Ag2HgGeTe3S in Cm by HSE06 with spin–orbit coupling -> undoped Seebeck coefficient (300 K) -357 μV/K, undoped Seebeck coefficient (600 K) -269 μV/K, undoped Seebeck coefficient (900 K) -219 μV/K